Calculated properties

Si0.5Ge0.5(100), with OH on each dimer's Si and H on its Ge, on alternate sides of the row, RuO4 adsorbed, 1.22 nm² cell
functional: transition-state theory on rev-vdW-DF2//r2SCAN+rVV10
remark: not checked against measurements; a lower, reacted state exists; an electron probably moves on adsorption; one random arrangement of the alloy
k_B T² d ln k_des/dT for molecular desorption at 250 °C: 0.66 eV
base-10 logarithm of the rate constant for desorption of the intact molecule in s⁻¹ at 150 °C: 8.0
base-10 logarithm of the rate constant for desorption of the intact molecule in s⁻¹ at 250 °C: 9.5
base-10 logarithm of the rate constant for desorption of the intact molecule in s⁻¹ at 350 °C: 10.6
base-10 logarithm of the rate constant for desorption of the intact molecule in s⁻¹ at 450 °C: 11.3

bare TiN(100), reaction Ru(EtCp)2 → C14H17Ru* + H* (by C-H scission, on the surface's metal atoms; Ru(EtCp)2 = bis(ethylcyclopentadienyl)ruthenium) at a full inhibitor layer of methanesulfonic acid (bound by MeSO3H → CH3SO3* + ½ H2; 5.6 per nm²), 1.78 nm² cell
functional: rev-vdW-DF2//r2SCAN+rVV10
remark: not checked against measurements; a surface atom is drawn up, over an unknown barrier; from a constrained structure, not a true saddle; its electronic state is in doubt
ΔE‡ relative to the separated reactants: 6.28 eV
E_TS − E_IS, with the adsorbed state as initial state (IS): 6.88 eV
change in transition-state energy on inhibition, inhibited minus uninhibited, most favourable site on each surface: 5.80 eV

clean W(110) surface, reaction [C11H26NSi]* + HfCp(NMe2)3 → NMe2* + [C11H26NSi]Hf(C5H5)(NMe2)2* (HfCp(NMe2)3 = (cyclopentadienyl)tris(dimethylamido)hafnium) at a full inhibitor layer of (dimethylamino)dimethyl(octyl)silane (bound by SiMe2(nOct)(NMe2) → SiC11H26N* + CH3*; 1.3 per nm²), slab cell with a surface area of 1.48 nm²
functional: rev-vdW-DF2//r2SCAN+rVV10
remark: not checked against measurements; from a constrained structure, not a true saddle
ΔE‡ relative to the separated reactants: 3.83 eV
E_TS − E_IS, with the adsorbed state as initial state (IS): 4.66 eV

bare cubic-phase TaN(100) with a distortion, full inhibitor layer of ethanol (bound by EtOH → C2H5O* + ½ H2), lateral cell area 1.54 nm², 7.8 molecules per square nanometre
functional: r2SCAN+rVV10
remark: its electronic state is in doubt
mean d_O-Ta at the adsorbate-surface interface: 1.91 Å
mean Q_Bader of a molecule's largest adsorbed fragment: -0.57 e
supercell dipole moment change from the uninhibited surface, positive when the positive end points to the vacuum: 0.09 e Å

amorphous Ta2O5 with 4.7 OH per nm², carrying the product of O-H* + Ru(dmpd)2 → O-Ru(dmpd)* + Hdmpd, reaction Ru(dmpd)* + H2 → RuH* + Hdmpd, 1.27 nm² cell
functional: rev-vdW-DF2//r2SCAN+rVV10
remark: not checked against measurements; one patch of a glass that a learned potential made; the precursor's own reaction is doubtful; the reference surface relaxed to a lower form; the slab has a lower form
reaction energy from the separated reactants to the adsorbed products: -0.18 eV
reaction energy including product desorption, relative to the separated reactants: 2.89 eV
overall reaction energy, separated reactants to separated products (annealed surface): 2.33 eV
ΔE_des (gaseous product): 3.07 eV

Ru(0001) with O adatoms occupying 25% of the hcp hollow sites in a (2×2) array, reaction [C6H6N]H* + Ru(EtCp)2 → [C6H6N]Ru(EtCp)* + EtCpH (Ru(EtCp)2 = bis(ethylcyclopentadienyl)ruthenium) at a full inhibitor layer of aniline (bound by aniline → C6H6N* + ½ H2; 4.0 per nm²), less one molecule per cell,, slab cell with a surface area of 1.76 nm²
functional: r2SCAN+rVV10
remark: not checked against measurements
ΔE‡ relative to the separated reactants: 1.67 eV
E_TS − E_IS, with the adsorbed state as initial state (IS): 2.55 eV
reaction energy from the separated reactants to the adsorbed products: 0.98 eV
reaction energy including product desorption, relative to the separated reactants: 1.55 eV

wurtzite ZnO(0001) surface hydroxylated with 5.6 OH/nm² at bridging sites, reaction O-[C3H9Si]* + MoO2Cl2 → O-MoOCl2(O[C3H9Si])* at a full inhibitor layer of (dimethylamino)trimethylsilane (bound by SiMe3(NMe2) + H* → SiC3H9* + C2H7N; 2.8 per nm²), less one molecule per cell,, A = 1.44 nm², P = 10 Pa
functional: transition-state theory on optB88-vdW//r2SCAN+rVV10
remark: not checked against measurements; an unconfirmed saddle; other bonds change too; the polar slab has an unscreened field; with estimated vibrations
log10 k_fwd (k_fwd in s⁻¹, adsorbed reactant) at 400 °C: -3.9

clean Cu(100) surface, tricarbonyl(trimethylenemethane)ruthenium adsorbed on a full inhibitor layer of (dimethylamino)trimethylsilane (bound by SiMe3(NMe2) → SiC5H14N* + ½ H2; 2.0 per nm²), A = 1.01 nm², P = 10 Pa
functional: transition-state theory on r2SCAN+rVV10
remark: not checked against measurements; with estimated vibrations
log10(equilibrium coverage) of the molecularly adsorbed species at 250 °C, as a fraction of sites and with reactions neglected: -8.9